Calculated properties

Task: estimate the r2SCAN+rVV10 result for pseudomorphic Co on Os(0001).
Answer: biaxial misfit strain (positive if stretched) (against its own hcp (0001)) 10.8 %

Task: estimate the r2SCAN+rVV10 result for a pseudomorphic Pt film on Ag(100).
Answer: biaxial misfit strain (positive if stretched) (against its own fcc (100)) 3.9 %

Q: What does r2SCAN+rVV10 give for a pseudomorphic Ni film on Rh(100)?
A: The biaxial misfit strain (positive if stretched) (against its own fcc (100)) is 9.3 % and the biaxial misfit strain (positive if stretched) (against bcc (100) at the same volume per atom) is -2.6 %.

Q: What does r2SCAN+rVV10 give for a pseudomorphic Al film on Rh(100)?
A: The biaxial misfit strain (positive if stretched) (against its own fcc (100)) is -5.0 %.

Task: estimate the r2SCAN+rVV10 result for an epitaxial Zn film lattice-matched in plane to the bare TaC(100) substrate.
Answer: biaxial misfit strain (positive if stretched) (against bcc (100) at the same volume per atom) 3.2 %

Q: What does r2SCAN+rVV10 give for pseudomorphic Pb on bare TaC(100)?
A: The biaxial misfit strain (positive if stretched) (against its own fcc (100)) is -10.1 %.

Q: What does r2SCAN+rVV10 give for pseudomorphic Ni on bare TiN(111), ending in Ti?
A: The biaxial misfit strain (positive if stretched) (against its own fcc (111)) is 21.9 %.

Q: What does r2SCAN+rVV10 give for pseudomorphic Ir on Rh(110)?
A: The biaxial misfit strain (positive if stretched) (against its own fcc (110)) is -1.2 %.

Q: What does r2SCAN+rVV10 give for a pseudomorphic V film on Ir(110)?
A: The biaxial misfit strain (positive if stretched) (against fcc (110) at the same volume per atom) is 2.3 %.

Task: estimate the r2SCAN+rVV10 result for pseudomorphic Ta on Pd(100).
Answer: biaxial misfit strain (positive if stretched) (against its own bcc (100)) -16.5 % and biaxial misfit strain (positive if stretched) (against fcc (100) at the same volume per atom) -6.3 %

Q: What does r2SCAN+rVV10 give for a pseudomorphic Ir film on Au(110)?
A: The biaxial misfit strain (positive if stretched) (against its own fcc (110)) is 7.0 %.

Q: What does r2SCAN+rVV10 give for a pseudomorphic Pb film on W(100)?
A: The biaxial misfit strain (positive if stretched) (against its own fcc (100)) is -9.7 %.